First-principles data

[GGA-PBEsol] Hf4CN3 (space group P-3m1), (10-10)-oriented surface, 5.5 Å film: work function = 3.61 eV
[r²SCAN] CrCo5 (space group C2/m), (100)-oriented surface, 3.7 Å film (remark: doubtful): work function = 4.34 eV
[WC] WNi2 (space group Immm), (110)-oriented surface, 8.5 Å film: work function = 4.90 eV
[SOGGA] TiPdP, (001) surface slab, about 11 Å thick (on the ordered crystal's own axes): work function = 3.85 eV
[rev-vdW-DF2] Zr3NbSe8 (space group R-3m), sheet, 1 layer (remark: doubtful): work function = 5.34 eV
[HSE12s] Ti5Ru6As, (001) surface slab, about 13 Å thick (on the ordered crystal's own axes), with Mn for the outermost Ti: work function = 4.27 eV
[HSE] PdNiCu4 (space group P4/mmm), (101)-oriented surface, 10.2 Å film: work function = 4.50 eV
[HSE] MgLaPt (space group P4/nmm), (100)-oriented surface, 4.2 Å film (remark: doubtful): work function = 2.35 eV
[BEEF-vdW] Ca3PdIn3Sn2 (space group P-62m), (10-10)-oriented surface, 13.1 Å film: work function = 3.61 eV
[GGA-PBEsol] ZrNb2N (space group P4/nmm), (100)-oriented surface, 8.2 Å film: work function = 3.48 eV
[GGA-PBEsol] SrLa2, (110) surface slab, about 8 Å thick, with Ca for the outermost Sr: work function = 2.89 eV
[r²SCAN+D3(BJ)] CaY2O2 (space group I4/mmm), (100) surface, 7.8 Å film: work function = 2.74 eV
[HSE] Mg3ZnIn (space group C2/m), (110)-oriented surface, 8.1 Å film: work function = 3.47 eV
[vdW-DF3-opt1] NbIr2Cu, (100) surface slab, about 8 Å thick ({110} on the underlying tetragonal axes), with Ag for the outermost Cu: work function = 4.87 eV
[GGA-PBEsol] Hf2CN (space group P4/nmm), (110)-oriented surface, 11.4 Å film: work function = 2.95 eV
[DFT-LDA] TaPt2 (space group I4/mmm), (001) surface, 12.6 Å film: work function = 5.70 eV